compound	space group	system	theory	remark	result
Pr2Ni3Ga	R-3m	-	r2SCAN	-	calculated density 8.45 g cm⁻³; energy relative to competing phases 107 meV atom⁻¹; Fermi-level density of states 0.89 per eV per atom
Nb5B6	Cmmm	-	r2SCAN+rVV10	-	E_form -0.9 eV/atom
Co20Ga3B6	Fm-3m	-	r2SCAN	-	max. atomic moment 1.56 Bohr magnetons; spontaneous magnetization 0.97 T; unsigned degree of spin polarisation at E_F 48 %; magnetic energy difference ΔE = E_other − E_FM (lowest-energy other order) 52 meV per magnetic atom
NiTiTeO6	P-31c	-	r2SCAN+U	-	calculated density 5.56 g cm⁻³; energy relative to competing phases 56 meV atom⁻¹
TiRhSi(101)	Pnma	-	r2SCAN	-	workfunction 4.1 eV
SrNi4O8	R-3m	-	r2SCAN	-	calculated density 4.52 g cm⁻³; energy relative to competing phases -12 meV atom⁻¹; cohesive energy E_c 4.70 eV/atom
Cd5SeS4	R3m	-	r2SCAN	-	E_form -0.8 eV/atom
Ag3BiSe4(110)	C2/m	-	r2SCAN	-	workfunction 5.3 eV
AgScSe2	R3m	neutral Ag vacancy, Ag-rich	r2SCAN+rVV10	-	formation energy 0.4 eV
BaB2S4	Cc	sulfur-site chlorine (Cl(S))	the study of a defect in HSE06 (with r2SCAN+rVV10's lattice and size correction)	-	defect acceptor ionization energy E_A − E_V calculated with HSE06 3.61 eV; HSE06 energy separation between the deepest defect level and the nearest band edge 0.64 eV; dopant donor ionisation energy from the conduction-band edge calculated with HSE06 0.64 eV
Gd2Zn17	R-3m	(0001) surface	RPBE	relaxed again to a volume 8% larger than its try's	ΔE_OH* (RPBE) -0.90 eV; chlorine adsorption energy calculated with the RPBE functional -1.53 eV; RPBE adsorption energy of Cl relative to that of OH -0.633 eV
RbBa4Sb3O	I4/mcm	-	HSE06 with spin-orbit coupling	-	theoretical electronic band gap 1.5 eV